MEAM (force field) run on VNi in P4/mmm (remark: without LO-TO splitting) finished: highest-frequency Γ mode without LO–TO splitting = 410 cm^-1
SevenNet-l3i5 (machine-learned potential) run on Ni₂CuAl in I4̄m2 (remark: without LO-TO splitting) finished: highest-frequency Γ mode without LO–TO splitting = 322 cm^-1
PBEsol run on NiNbO₄ in I4₁md (remark: without LO-TO splitting) finished: highest-frequency Γ mode without LO–TO splitting = 793 cm^-1
PET-MAD-S 1.6 (machine-learned potential) run on MgZr₂N₃ in Pnma (remark: without LO-TO splitting) finished: highest-frequency Γ mode without LO–TO splitting = 588 cm^-1
Stillinger-Weber (force field) run on CdHg2Zn2Se5 in Imm2 (remark: without LO-TO splitting) finished: highest-frequency Γ mode without LO–TO splitting = 319 cm^-1
PET-OMat-S+D3(BJ) (machine-learned potential) run on GaAlS2Se in Cm (remark: without LO-TO splitting) finished: highest-frequency Γ mode without LO–TO splitting = 492 cm^-1
MACE-MPA-0 (machine-learned potential) run on CrRu₂ in C2/m (remark: without LO-TO splitting) finished: highest-frequency Γ mode without LO–TO splitting = 225 cm^-1
PET-OMat-S (machine-learned potential) run on TiAlNb₂C₄ in C2/m (remark: without LO-TO splitting) finished: highest-frequency Γ mode without LO–TO splitting = 711 cm^-1
MACE-MPA-0 (machine-learned potential) run on RuCo₂Ni₂Al₅ in Cm (remark: without LO-TO splitting) finished: highest-frequency Γ mode without LO–TO splitting = 340 cm^-1
LDA run on YCuBC in P4/nmm (remark: without LO-TO splitting) finished: highest-frequency Γ mode without LO–TO splitting = 1252 cm^-1
PBEsol run on CoPd₃Ni₄ in I4/mmm (remark: without LO-TO splitting) finished: highest-frequency Γ mode without LO–TO splitting = 266 cm^-1
PBEsol run on TiPd2Sn in I4/mmm (remark: without LO-TO splitting) finished: highest-frequency Γ mode without LO–TO splitting = 203 cm^-1
MACE-MPA-0 (machine-learned potential) run on MgSc₂Mn in P4/mmm (remark: without LO-TO splitting) finished: highest-frequency Γ mode without LO–TO splitting = 197 cm^-1
PET-OMat-S (machine-learned potential) run on Ba2MnB2O6 in C2/m (remark: not the ground state; without LO-TO splitting) finished: highest-frequency Γ mode without LO–TO splitting = 1177 cm^-1
SevenNet-l3i5 (machine-learned potential) run on Sc₄AuGa₃ in P4/mmm (remark: without LO-TO splitting) finished: highest-frequency Γ mode without LO–TO splitting = 213 cm^-1
PET-OMat-S (machine-learned potential) run on ZrMnGe in I4/mmm (remark: without LO-TO splitting) finished: highest-frequency Γ mode without LO–TO splitting = 284 cm^-1
PET-OMat-S (machine-learned potential) run on Ir3Co4 in I4/mmm (remark: without LO-TO splitting) finished: highest-frequency Γ mode without LO–TO splitting = 247 cm^-1
SevenNet-l3i5 (machine-learned potential) run on ScPtAl in Pnma (remark: without LO-TO splitting) finished: highest-frequency Γ mode without LO–TO splitting = 289 cm^-1
PET-OMat-S (machine-learned potential) run on BaCu₄P₂ in C2/m (remark: without LO-TO splitting) finished: highest-frequency Γ mode without LO–TO splitting = 329 cm^-1
PET-OMat-S (machine-learned potential) run on Co4Cu3 in R-3m (remark: without LO-TO splitting) finished: highest-frequency Γ mode without LO–TO splitting = 294 cm^-1
SevenNet-0 (machine-learned potential) run on TiSiO4 in P-421m (remark: without LO-TO splitting) finished: highest-frequency Γ mode without LO–TO splitting = 852 cm^-1
PBEsol run on Mn2AlO6 in P-31m (remark: without LO-TO splitting) finished: highest-frequency Γ mode without LO–TO splitting = 720 cm^-1
PBEsol run on Cu3In2 in P-3m1 (remark: without LO-TO splitting) finished: highest-frequency Γ mode without LO–TO splitting = 208 cm^-1
PET-OMAD-S (machine-learned potential) run on Ru₄Rh₅ in I4/mmm (remark: without LO-TO splitting) finished: highest-frequency Γ mode without LO–TO splitting = 258 cm^-1